First-principles data

| Formula | System | Functional | Remark | Distance between the attacked Nb and the leaving O [angstrom] | Nb–N_mol distance at the attacked Nb [angstrom] | Interatomic distance between the reacting molecule's N and the migrating H [angstrom] | Interatomic distance between the departing O and the migrating H [angstrom] |
|---|---|---|---|---|---|---|---|
| amorphous Nb2O5 | reaction Nb-O + NH3 → Nb-NH2 + H-O of one molecule with one Nb-O bond, at one 2 Å bond picked as typical, with the attacked Nb bonded to 6 O, and the leaving O to 2 Nb at an angle of 148° to the bond, with the molecule beside it, before it reacts | r²SCAN+rVV10 | a learned potential made the glass; other bonds change too | 1.98 | 4.91 | 1.02 | 5.03 |